Simulation summary

Within HSE06 hybrid DFT, cadmium metaphosphate (C2/c, no. 15) is found to have an electronic permittivity of 2.52, a refractive index of 1.59, a birefringence of 0.019, a reflectance below the gap of 0.052 and an electronic polarisability of 9.85 Å³ per formula unit.

Within HSE06 + spin-orbit coupling, conduction-band electrons in Bi10O12(SeO4)3 (C2, no. 5) is found to have a Seebeck coefficient at 900 K (doping 1e+18 per cm³) of -644 μV/K, a Seebeck coefficient at 900 K (doping 1e+19 per cm³) of -446 μV/K, a Seebeck coefficient at 900 K (doping 1e+20 per cm³) of -250 μV/K and a Seebeck coefficient at 900 K (doping 1e+21 per cm³) of -75 μV/K.

Within r2SCAN meta-GGA, double perovskite Ba2CaTeO6 (at 300 kelvin) is found to have a lattice thermal conductivity of 3.1 W/(m K), an isotopically pure lattice thermal conductivity of 3.1 W/(m K), a lattice thermal conductivity in 100 nm grains of 2.6 W/(m K), a lattice thermal diffusivity of 1.4 mm²/s, an isochoric heat capacity of 2.24 MJ/(m³ K) and a heat capacity weighted anharmonic linewidth percent of frequency of 3.2.

YCuZrS4 (Imma) was studied in r2SCAN meta-GGA, where its energy above hull equals 8 meV/atom, its cohesive energy equals 5.33 eV/atom and its density equals 4.06 g/cm³.